DFT results

formula; case; method; remark; result
β-Si3N4(0001) with 6.0 NH2 and 6.0 NH per nm²; "etch step (*N)2(*NH)SiF + HF(g) → (*N)2SiF2···*NH2 (HF adding across the Si-N back bond (to *NH); biaxially strained by +4%), 1.62 nm² cell"; RPBE//r²SCAN+rVV10; "r2SCAN+rVV10 missed its lab check on barriers; a higher saddle may lie on the way"; "activation barrier (from the adsorbed state) 1.49 eV; transition-state energy (relative to the separated reactants) 1.01 eV; reverse barrier 0.39 eV"
α-cristobalite SiO2(101) at a surface fluorine density of 4.9 nm⁻²; "etch step (*O)2SiF2 + H(g) → (*O)SiHF2 + *O• (H• breaking the Si-O back bond, from the Si side; once the site has reacted with 1 HF), 1.63 nm² cell"; HSE06-D3(BJ)//r²SCAN+rVV10 with a ωB97M-V cluster correction; "r2SCAN+rVV10 missed its lab check on barriers; semilocal DFT tends to lower or remove radicals' barriers"; "activation barrier (from the adsorbed state) 2.68 eV; transition-state energy (relative to the separated reactants) 2.67 eV; reverse barrier (from an intermediate) 0.87 eV; overall barrier (largest rise from any state to a later one) 2.82 eV"
otherwise clean 2×1-reconstructed Si(001) under an in-plane strain of −3.0%; "reaction SiH2* → SiH* + H* (decomposition of an adsorbed fragment; the group's H moves to a surface Si atom that is two bonds from its site) bridging the two atoms of one dimer (Si and Si), 2.22 nm² cell"; rev-vdW-DF2//r²SCAN+rVV10; "r2SCAN+rVV10 missed its lab check on barriers; the path was followed in a higher electronic state"; "activation barrier 0.99 eV; reverse barrier 0.77 eV"
H-covered Si0.5Ge0.5(001)-2×1, strained to the lattice of Si (−2.0%); reaction H* + H* → H2(g) (recombinative desorption) at the two atoms of one dimer (Ge-H and Ge-H), 2.36 nm² cell; HSE06-D3(BJ)//r²SCAN+rVV10; "r2SCAN+rVV10 missed its lab check on barriers; a higher saddle may lie on the way; one random arrangement of the alloy; other bonds change too; the surface rearranged as it relaxed"; "activation barrier 2.26 eV; reverse barrier (from the adsorbed products) 0.91 eV"